First-principles data

* CaSi2 in R-3m, 0.2 at.% excess Si: PBEsol + dilute-defect thermodynamics (remark: the same calculation in r2SCAN missed its lab check on diffusion in compounds) effective activation energy at 300 °C of diffusion by the Ca vacancy, formation plus migration (in the basal plane) 1.33 eV, effective activation energy at 300 °C of diffusion by the Si vacancy, formation plus migration (in the basal plane) 1.55 eV, effective activation energy at 300 °C of diffusion by the divacancy, formation plus migration (in the basal plane) 2.37 eV, effective activation energy at 300 °C of diffusion by the Ca interstitial, formation plus migration (in the basal plane) 5.05 eV, effective activation energy at 300 °C of diffusion by the Si interstitial, formation plus migration (in the basal plane) 1.41 eV